At the rev-vdW-DF2 level, the band of the wag of CH2 bonded to C and N (mixed with the umbrella of CH3 bonded to C; 4 modes per cell) at the reacting site after the step O-H* + Hf(NEt2)4 → O-Hf(NEt2)3* + HNEt2 on OH-terminated α-cristobalite SiO2(101) with 4.9 single Si-OH groups per nm² (cell covering 1.6 square nanometres) (remark: not checked against measurements; the product may have lower forms) shows a surface-normal component of the infrared intensity per cell of 19 km/mol. According to PBEsol on HSE06 geometries, Au on Al's site in alpha-Al2O3 (R-3c) (charge -1, spin 1/2, about C1 symmetry, nucleus: O with 3 Al at 1.81 to 1.93 Å and 1 Au at 2.05 Å, 2.05 Å from the atom with the most spin) has an isotropic hyperfine interaction with the oxygen-17 nucleus of -34.5 MHz, an electron–nuclear dipolar coupling constant T for ¹⁷O (A∥ = A_iso + 2T) of -19.2 MHz and a net spin within the atom's Voronoi cell of 0.113 electrons. At the HISS level, a Ge vacancy near the interface of a HfO2/SiO2 bilayer on Si0.75Ge0.25(001) strained to match Si (Si0.75Ge0.25 side of interface 4, 1.7 Å in, lower Si0.75Ge0.25 (001) face against SiO2, 4 Si first neighbours) (remark: one site in one model; one charge is only metastable; the defect moves or rebonds away from this site; includes a wider rearrangement of the stack; its rebonding leaves an atom further out short of a bond; not converged with the cell's size; the same calculation in HSE06 missed its lab check) shows an ε(+2/0) − E_VBM, Si0.75Ge0.25 of -0.60 eV. According to DFT-r2SCAN, B on Si's site next to S on Si's site in diamond cubic Si (Fd-3m) (net spin 0 μB at charge +1 and 1 μB at charge 0) (remark: such values missed their lab check) has an emission linewidth at 0 K for electron capture by the +1 charge state of 0.07 eV and an emission FWHM at 0 K for hole capture in charge state 0 of 0.08 eV. At the DFT-HSE06 level, Rh_i in wurtzite gallium(III) nitride (charge +2, spin 1/2, about Cs symmetry, nucleus: Ga with 4 N at 1.92 to 1.96 Å, 3.88 Å from the atom with the most spin) (remark: the isotropic part lacks core polarization) shows a Fermi contact term for ⁶⁹Ga of 29.2 MHz and a Ga-69 dipolar hyperfine constant A_dip (A∥ = A_iso + 2A_dip) of 4.07 MHz. At the r2SCAN+rVV10 level, the reaction N-H* + Co(iPr-amd)2 → N-Co(iPr-amd)* + HiPr-amd (first ligand exchange; iPr-amd = N,N'-diisopropylacetamidinato) on β-Si3N4(0001) with 6.0 NH2 and 6.0 NH per nm² (1.50 nm² cell) (remark: a structure isn't fully relaxed) shows a ZPE(TS) − ZPE(separated reactants) of -0.09 eV, a zero-point correction to E_ads before reaction of 0.00 eV and a difference in zero-point energy between the separated products and the separated reactants (products minus reactants) of 0.02 eV. According to ωB97M-V//ωB97X-D3(BJ), the gas-phase dissociation SnCl2(NMe2)2⁺ → SnCl2(NMe2) + NMe2⁺ (rearranged) (remark: not checked against measurements) has an energy of dissociation at 0 K of 0.07 eV. According to B3LYP-D4/C-PCM, acid-mediated hydrolysis of the silicon–bromine bond by aqueous H3O⁺ on a halogen-etched silicon surface modeled as a Si(SiH3)3–Br cluster (1 extra explicit H2O, 1 M etchant, associative mechanism) (remark: this method missed its lab check; rough, as its top isn't a saddle; with so few waters the barrier may be far off) has a free energy rise between the two structures that determine the ωB97M-V barrier (25 °C) of 120.7 kJ mol⁻¹. At the PBE0-D3(BJ) on r2SCAN+rVV10 geometries level, the reaction Si-C + HBr → Si-Br + H-C of one molecule with one Si-C bond in amorphous SiOCN network in which 11% of the atoms are hydrogen (simulation cell Si40O40N18C10H14) (at one 1.98 Å Si–C bond chosen for both a low-energy transition state and a low-energy product, with the attacked Si bonded to 2 O, 1 N and 1 C and the leaving C bonded to 2 H and 2 Si at 97°, 109° and 140° to the bond) (remark: not checked against measurements; the glass is a bond-switching model) shows an insertion energy of the intact molecule from the gas phase to a site beside the bond in the empty glass of -0.64 eV. At the HSE06//r2SCAN+rVV10 level, the reaction HF(g) → HF(surface, split or whole) on surface-fluorinated rutile-type GeO2(110) with initial F densities of 5.6 nm⁻² (terminal) and 5.6 nm⁻² (bridging), after HF adsorption to 7.5 nm⁻² (simulation cell with a 1.07 nm² cross-section parallel to the surface) (remark: not checked against measurements; a rebuilt layer, which a real surface needn't reach; sensitive to the slab's thickness) shows an average reaction energy from zero to this coverage of -0.57 eV and a mean differential reaction energy over the coverage step from 5.6 per nm² to this coverage of -0.81 eV. According to HSE06 ΔSCF, a C atom (bonded to 3 Si at 1.77 to 1.79 Å; 2.2 Å from the defect's centre; 0.7 Å into the 4H-SiC from the interface) at a Si vacancy with added 2 H (charge -2; 2.2 Å into the 4H-SiC from the interface) in a stack of SiO2 layer on the 4H-SiC(11-20) surface (remark: atoms' shifts narrowly missed their lab check; one small model of the interface) has a C 1s core-level shift relative to the mean binding energy inside defect-free 4H-SiC of -2.67 eV. At the B2GP-PLYP-D3(BJ)//ωB97X-D3(BJ) level, the gas-phase dissociative electron attachment e⁻ + Y(NMe2)2(OH) → Y(NMe2)(OH) + NMe2⁻ (remark: not checked against measurements) shows a thermodynamic threshold (T = 0 K) of 3.06 eV.